CuAuSe₄ [No. 11] by r2SCAN, of the electrons alone => refractive index 4.014, refractive index anisotropy (Δn) 0.906
Ca₆SiN₂Se [No. 65] by DFT-r2SCAN => electronic part of the relative permittivity at the r²SCAN level 8.45
Y₂PdAg₂ [No. 139] by PBEsol, Reuss's bound at 300 K => bulk modulus in the Reuss approximation at 300 K calculated with the PBEsol functional 88 GPa
LiMgCo₂P₂ [No. 164] by DFT-PBE => ρ 4.56 g/cm3, cohesive energy Ec 3.89 eV per atom, N(EF) 0.52 per eV per atom
La₃Ir₄Ge₄ [No. 217] by DFT-r2SCAN => ρ 10.75 g/cm3, formation energy with respect to competing phases 99 meV/atom, cohesive energy Ec 5.90 eV per atom, N(EF) 0.51 per eV per atom
CsAu₄ [No. 187] by DFT-r2SCAN => ρ 11.95 g/cm3, formation energy with respect to competing phases 104 meV/atom, N(EF) 0.23 per eV per atom
Y₂Ga₂AlSi [No. 187] by DFT-r2SCAN => spin polarization P of the electric current (P < 0 for minority spin) 0.0 %
CaCu5-type SrPt₅ by DFT-r2SCAN => ρ 15.64 g/cm3, N(EF) 0.52 per eV per atom; vs lab value: density = 16.14 g/cm³ (Cu5Ca type)